Simulation summary

TASK gives the (110) surface of In2PBi (space group I-42d) (8.9 Å film) an ionization potential of 4.74 eV. r2SCAN+D3(BJ) gives the neutral point defect S(Cu) in Sr₂Cu₂SSeF₂ (space group No. 99) (32-atom cell) a net spin moment of the cell of 1 μB and a largest spin moment on one atom of 0.145 μB. r2SCAN+D3(BJ)-ATM gives the point defect Bi(Sb) (site 2 of 2) in SbS₂ (space group No. 12) (1 in 12) a substitution energy of -0.28 eV. DFT-PBEsol gives Sr₂Rh₄NiSb₃ (space group No. 21) a density of states within about 0.4 eV of the Fermi level of 0.782 states/eV per atom, a spin polarisation near the Fermi level of -7.59 % and a largest spin moment on one atom of 0.418 μB. DFT-PBEsol predicts that a slab model of the (101̄0) surface of SrMgGa₄ (about 12 Å thick (on the ordered crystal's own axes), with In for the outermost Ga) (remark: doubtful) has a density of states within about 0.2 eV of the Fermi level of 0.435 states/eV per atom. DFT-PBEsol gives CoNi₂B (space group No. 63) a density of states within about 0.2 eV of the Fermi level of 1.117 states/eV per atom, a spin polarisation near the Fermi level of -51.71 %, a shear modulus (Hill average) of 80.69 GPa, a Young's modulus (Hill average) of 218.4 GPa, a largest spin moment on one atom of 1.093 μB and a Poisson's ratio (Hill average) of 0.353. DFT-HSE06 predicts that Na₂AlBS₄ (space group No. 5) has a median energy of the optical transitions of 7.684 eV. DFT-r2SCAN gives ordered Ga₀.₂Al₀.₈P₀.₈As₀.₂ (space group No. 8) a volume of 20.9 Å³ per atom.